[SevenNet-l3i5 (machine-learned potential)] ZnRhCl6 (space group R-3): V/N = 21 Å³ per atom
[r2SCAN] Lu2MoO6 (space group I-42m): V/N = 14 Å³ per atom